Simulation summary

With HSE06, we obtain for Am2TaVO6 (americium tantalum vanadium oxide) (#14) a sizes of the largest moments within atomic spheres (Am) of 5.82 μB and a sizes of the largest moments within atomic spheres (V) of 2.15 μB.

With HSE06, we obtain for V4O3F9 (#1) a sizes of the largest moments within atomic spheres (V) of 1.44 μB and a sizes of the largest moments within atomic spheres (O) of 0.16 μB.

With HSE06, we obtain for RbSeF6 (#166) a sizes of the largest moments within atomic spheres (Se) of 0.16 μB and a sizes of the largest moments within atomic spheres (F) of 0.13 μB.

With HSE06, we obtain for K2VBr6 (potassium vanadium bromide) (#12) a sizes of the largest moments within atomic spheres (V) of 1.04 μB.

Calculations on GeNb3(PO4)6 (R3) with HSE06 yield a sizes of the largest moments within atomic spheres (Nb) of 0.44 μB.

Calculations on NaPbVCl6 (sodium lead vanadium chloride) (#149) with HSE06 yield a sizes of the largest moments within atomic spheres (V) of 1.76 μB.

Calculations on Pb2VO(AsO4)2 (#14) with HSE06 yield a sizes of the largest moments within atomic spheres (V) of 0.73 μB.

With HSE06, we obtain for CsRbAgF4 (cesium rubidium silver fluoride) (#63) a sizes of the largest moments within atomic spheres (Ag) of 0.62 μB and a sizes of the largest moments within atomic spheres (F) of 0.13 μB.

Calculations on Mn4B2S6O25 (P-3) with HSE06 yield a sizes of the largest moments within atomic spheres (Mn) of 4.26 μB.

With HSE06, we obtain for MnSn2Br6 (manganese tin bromide) (#12) a sizes of the largest moments within atomic spheres (Mn) of 4.54 μB.

Calculations on BaN2 (C2/c) with HSE06 yield a sizes of the largest moments within atomic spheres (N) of 0.24 μB.

Calculations on Mn(PO4)F (#14) with HSE06 yield a sizes of the largest moments within atomic spheres (Mn) of 2.56 μB.